Computed values

rhombohedral CsLaTe$_{2}$ in R3m, No. 160
functional: rVV10
remark: doubtful: it includes the strain energy of another functional's geometry
ΔE$_{f}$: -1.5 eV/atom

rhombohedral HgMg$_{3}$TeSe$_{3}$ in R3m, No. 160
functional: PBEsol
ΔE$_{f}$: -0.9 eV/atom

cubic Ta$_{3}$Ag in Pm$\bar{3}$n, No. 223
functional: SevenNet-l3i5 (machine-learned potential)
ΔE$_{f}$: 0.3 eV/atom

hexagonal LuZrZn$_{6}$ in P$\bar{6}$m2, No. 187
functional: MACE-MPA-0 (machine-learned potential)
ΔE$_{f}$: -0.3 eV/atom

orthorhombic HfZrV$_{2}$Sn$_{2}$ in Cmcm, No. 63
functional: HSE06
ΔE$_{f}$: -0.3 eV/atom

triclinic Co$_{3}$Nb$_{2}$O$_{8}$ in P$\bar{1}$, No. 2
functional: r²SCAN
ΔE$_{f}$: -2.1 eV/atom

monoclinic AlIn$_{3}$Si$_{2}$S$_{2}$ in C2, No. 5
functional: PET-MAD-S 1.6 (machine-learned potential)
ΔE$_{f}$: -0.3 eV/atom

tetragonal InZr$_{2}$Ti in P4/mmm, No. 123
functional: OFR2
ΔE$_{f}$: -0.2 eV/atom

monoclinic GaBrI$_{2}$ in Cm, No. 8
functional: rVV10
ΔE$_{f}$: -0.9 eV/atom

HfAu5Al4 in P4/mmm
functional: r²SCAN+SOC
ΔE$_{f}$: -0.4 eV/atom

Heusler Co$_{2}$FeSn
functional: PBEsol
ΔE$_{f}$: 0.0 eV/atom

orthorhombic GaAl$_{3}$N$_{2}$Sb$_{2}$ in Cmm2, No. 35
functional: RPA@r²SCAN
ΔE$_{f}$: -0.4 eV/atom

rhombohedral CdAl$_{4}$As$_{4}$Te in R3m, No. 160
functional: mBEEF
ΔE$_{f}$: -0.6 eV/atom

orthorhombic Hf$_{2}$TiGeO$_{8}$ in Cmm2, No. 35
functional: PBEsol
ΔE$_{f}$: -2.9 eV/atom

orthorhombic Ag$_{2}$InSn in Amm2, No. 38
functional: SevenNet-l3i5 (machine-learned potential)
ΔE$_{f}$: 0.0 eV/atom

monoclinic Te$_{4}$Sb$_{3}$AsI$_{4}$ in Cm, No. 8
functional: SCAN+rVV10
ΔE$_{f}$: -0.3 eV/atom

monoclinic Ca$_{3}$Cd$_{2}$As$_{4}$ in C2/m, No. 12
functional: HSE06
ΔE$_{f}$: -0.9 eV/atom

orthorhombic BaSeI in Immm, No. 71
functional: r²SCAN
ΔE$_{f}$: -1.9 eV/atom

Ga2AlSb3 in Cmc21
functional: PET-OMat-S (machine-learned potential)
ΔE$_{f}$: -0.1 eV/atom

orthorhombic Mg$_{3}$Hg$_{2}$O$_{5}$ in Immm, No. 71
functional: revTPSS
remark: doubtful: it includes the strain energy of another functional's geometry
ΔE$_{f}$: -1.7 eV/atom

B5P3AsSb in R3m
functional: OFR2
remark: doubtful: it includes the strain energy of another functional's geometry
ΔE$_{f}$: -0.1 eV/atom

rhombohedral SrMg$_{2}$As$_{2}$O$_{8}$ in R$\bar{3}$, No. 148
functional: HSE06
remark: doubtful: it includes the strain energy of another functional's geometry
ΔE$_{f}$: -2.2 eV/atom

trigonal KHf$_{2}$N$_{3}$ in P$\bar{3}$m1, No. 164
functional: PBEsol
ΔE$_{f}$: -1.6 eV/atom

trigonal Hg$_{3}$STe$_{2}$ in P3m1, No. 156
functional: r²SCAN
ΔE$_{f}$: -0.2 eV/atom